Computed values

1. Fe2Li2PAs [P4mm], +3% equibiaxial strain in (110): DFT-PBEsol DOS within ~0.2 eV of E_F 0.573 states/eV per atom, elastic strain energy 12.30 meV atom⁻¹, direction-averaged in-plane stress σ_ip (positive for tension) 4.565 GPa
2. AlScYN3 [Amm2], at 4 GPa: PBE0 theoretical VBM–CBM gap 2.20 eV